With HSE06+D3(BJ)//r²SCAN+rVV10, we obtain for Zn_6 supported on Si(100)(2×1)-H, two H per dimer (one on each dimer atom) (not reacted with the substrate) (remark: the same calculation in r2SCAN+rVV10 missed its lab check; a lower flat form between the capping groups may have been missed; a larger cell may hold a lower, longer shape; rests on an intact structure that is metastable against reacting with the surface; the flat form isn't level) an energy of the heaped or upright form less the flat-lying form of -0.60 eV. With r²SCAN+rVV10, we obtain for Nb_3 on clean rutile TiO<sub>2</sub>(110) (not reacted with the substrate) (remark: this method missed its lab check; rests on an intact structure that is metastable against reacting with the surface; depends on the slab's thickness) an energy of the heaped or upright form less the flat-lying form of 1.48 eV. With r²SCAN+rVV10, we obtain for Sb_3 on clean RuAl(110) (not reacted with the substrate) (remark: this method missed its lab check; the program warned about an electronic state; the slab's magnetism may be an artefact) an energy of the heaped or upright form less the flat-lying form of 2.79 eV. Calculations on Re6 cluster on Rh(111) (not reacted with the substrate) with r²SCAN+rVV10 (remark: this method missed its lab check; the program warned about an electronic state; the slab's magnetism may be an artefact) yield an energy of the heaped or upright form less the flat-lying form of 0.57 eV. Calculations on a 6-atom Mn cluster on Cu(100) (unreacted with the surface) with r²SCAN+rVV10 (remark: this method missed its lab check; a larger cell may hold a lower, longer shape) yield an energy of the heaped or upright form less the flat-lying form of 0.91 eV. Calculations on a 3-atom Re cluster on bare GaN(10-10) (unreacted with the surface) with PBEsol (remark: the same calculation in r2SCAN+rVV10 missed its lab check) yield an energy of the heaped or upright form less the flat-lying form of 0.36 eV. With r²SCAN+rVV10, we obtain for a 5-atom Nb cluster on TiN(111), with a full layer of O in the places of the next N (unreacted with the surface) (remark: this method missed its lab check; a larger cell may hold a lower, longer shape; an idealized termination; the flat form isn't level) an energy of the heaped or upright form less the flat-lying form of -0.74 eV. Calculations on the Ag_6 cluster on Mo(110) with a 1/2 ML (2×1) O overlayer in threefold hollows (not reacted with the substrate) with RPBE (remark: the same calculation in r2SCAN+rVV10 missed its lab check; a larger cell may hold a lower, longer shape; the flat form isn't level) yield an energy of the heaped or upright form less the flat-lying form of -0.25 eV. With RPBE, we obtain for Cu_3 on clean IrO<sub>2</sub>(110) (not reacted with the substrate) (remark: the same calculation in r2SCAN+rVV10 missed its lab check; may include a change of the surface itself; the thin slab distorts) an energy of the heaped or upright form less the flat-lying form of 0.30 eV. Calculations on a cluster of 2 Zn atoms on Ru(0001) precovered with 0.25 ML of O at hcp sites in a (2×2) pattern (not reacted with the substrate) with r²SCAN+rVV10 (remark: this method missed its lab check; the slab's magnetism may be an artefact) yield an energy of the heaped or upright form less the flat-lying form of 1.09 eV. Calculations on monolayer WS<sub>2</sub> with an adsorbed Sn_4 cluster (not reacted with the substrate) with r²SCAN+rVV10 (remark: this method missed its lab check; the flat form isn't level) yield an energy of the heaped or upright form less the flat-lying form of 0.40 eV. With RPBE, we obtain for Al_4 on clean C54 TiSi<sub>2</sub>(001) (not reacted with the substrate) (remark: the same calculation in r2SCAN+rVV10 missed its lab check; the thin slab distorts; the surface is metastable, as it has a lower form) an energy of the heaped or upright form less the flat-lying form of 0.99 eV. With RPBE, we obtain for a 5-atom Sn cluster on bare CoSi<sub>2</sub>(111), ending in a Si-Co-Si trilayer (not reacted with the substrate) (remark: the same calculation in r2SCAN+rVV10 missed its lab check; a larger cell may hold a lower, longer shape) an energy of the heaped or upright form less the flat-lying form of 0.88 eV. With HSE06+D3(BJ)//r²SCAN+rVV10, we obtain for a 2-atom Au cluster on β-Si3N4(10-10) with 4.5 NH2 and 4.5 NH per nm² (unreacted with the surface) (remark: the same calculation in r2SCAN+rVV10 missed its lab check; may include a change of the surface itself) an energy of the heaped or upright form less the flat-lying form of 0.68 eV. Calculations on 4-atom Bi cluster on clean Ge(100), p(2×2) asymmetric-dimer reconstruction (not reacted with the substrate) with rev-vdW-DF2 (remark: the same calculation in r2SCAN+rVV10 missed its lab check) yield an energy of the heaped or upright form less the flat-lying form of 0.20 eV. With PBEsol, we obtain for monolayer MoTe<sub>2</sub> with an adsorbed In_3 cluster (not reacted with the substrate) (remark: the same calculation in r2SCAN+rVV10 missed its lab check) an energy of the heaped or upright form less the flat-lying form of 0.42 eV. With PBEsol, we obtain for Mg_2 on clean GaAs(110) (not reacted with the substrate) (remark: the same calculation in r2SCAN+rVV10 missed its lab check) an energy of the heaped or upright form less the flat-lying form of 0.80 eV. Calculations on Nb_5 on clean tetragonal W<sub>2</sub>N(001) (β-Mo<sub>2</sub>N structure) (not reacted with the substrate) with RPBE (remark: the same calculation in r2SCAN+rVV10 missed its lab check; rests on an intact structure that is metastable against reacting with the surface; the surface is metastable, as it has a lower form) yield an energy of the heaped or upright form less the flat-lying form of -0.03 eV. With rev-vdW-DF2, we obtain for Pt_3 on OH-covered monoclinic HfO<sub>2</sub>(-111) (terminal OH: 2.3 nm⁻², bridging OH: 2.3 nm⁻²) (not reacted with the substrate) (remark: the same calculation in r2SCAN+rVV10 missed its lab check) an energy of the heaped or upright form less the flat-lying form of -0.28 eV. With r²SCAN+rVV10, we obtain for Bi5 cluster on Al(111) (not reacted with the substrate) (remark: this method missed its lab check) an energy of the heaped or upright form less the flat-lying form of 0.47 eV. With RPBE, we obtain for Sb_3 on clean TiC(100) (not reacted with the substrate) (remark: the same calculation in r2SCAN+rVV10 missed its lab check) an energy of the heaped or upright form less the flat-lying form of 1.10 eV. With r²SCAN+rVV10, we obtain for an adsorbed tin cluster of 4 atoms on the clean W-terminated WC(0001) surface (not reacted with the substrate) (remark: this method missed its lab check; a larger cell may hold a lower, longer shape) an energy of the heaped or upright form less the flat-lying form of 1.63 eV. Calculations on a 5-atom Co cluster on α-cristobalite SiO2(101) with 2.4 OSiMe3 and 2.4 OH per nm² (unreacted with the surface) with PBEsol (remark: the same calculation in r2SCAN+rVV10 missed its lab check; may include a change of the surface itself; an atom lies within the surface; rests on an intact structure that is metastable against reacting with the surface; the flat form may be barely stable, or a saddle; the flat form isn't level) yield an energy of the heaped or upright form less the flat-lying form of -1.27 eV. With r²SCAN+rVV10, we obtain for the Bi_4 cluster on a 1T-SnS<sub>2</sub> monolayer (not reacted with the substrate) (remark: this method missed its lab check) an energy of the heaped or upright form less the flat-lying form of -1.49 eV. Calculations on a supported cluster of 6 indium atoms on bare β-Mo<sub>2</sub>N(001) (not reacted with the substrate) with r²SCAN+rVV10 (remark: this method missed its lab check; a larger cell may hold a lower, longer shape; the slab's magnetism may be an artefact) yield an energy of the heaped or upright form less the flat-lying form of 0.52 eV. Calculations on Zn_2 on clean InP(110) (not reacted with the substrate) with HSE06+D3(BJ)//r²SCAN+rVV10 (remark: the same calculation in r2SCAN+rVV10 missed its lab check) yield an energy of the heaped or upright form less the flat-lying form of 0.46 eV. With PBEsol, we obtain for the Pd_3 cluster on the clean wurtzite ZnO(10-10) surface (not reacted with the substrate) (remark: the same calculation in r2SCAN+rVV10 missed its lab check) an energy of the heaped or upright form less the flat-lying form of 1.07 eV. With r²SCAN+rVV10, we obtain for the Zn_4 cluster on a 1T-HfS<sub>2</sub> monolayer (not reacted with the substrate) (remark: this method missed its lab check) an energy of the heaped or upright form less the flat-lying form of 0.49 eV. Calculations on Zn_6/θ-TaN(0001):NH (1 ML, on the next N sites) (not reacted with the substrate) with PBEsol (remark: the same calculation in r2SCAN+rVV10 missed its lab check; an idealized termination) yield an energy of the heaped or upright form less the flat-lying form of -1.36 eV. Calculations on Au_4 on clean RuO<sub>2</sub>(110) (not reacted with the substrate) with RPBE (remark: the same calculation in r2SCAN+rVV10 missed its lab check; the slab's magnetism may be an artefact) yield an energy of the heaped or upright form less the flat-lying form of -0.21 eV. Calculations on Mg4 cluster on Ti(0001) (not reacted with the substrate) with PBEsol (remark: the same calculation in r2SCAN+rVV10 missed its lab check; a larger cell may hold a lower, longer shape; the program warned about an electronic state; the slab's magnetism may be an artefact; the heaped form may be barely stable, or a saddle) yield an energy of the heaped or upright form less the flat-lying form of 1.43 eV. With r²SCAN+rVV10, we obtain for a 4-atom Mo cluster on bare monoclinic ZrO2(-111) (unreacted with the surface) (remark: this method missed its lab check) an energy of the heaped or upright form less the flat-lying form of 0.17 eV.